At the WC level, Co2GeRhY2 (C2/m, no. 12) (remark: doubtful: it includes the strain energy of another functional's geometry) shows a mixing enthalpy with respect to R-3m Y2Rh3Ge and R-3m Y2Co3Ge of -0.584 meV atom⁻¹.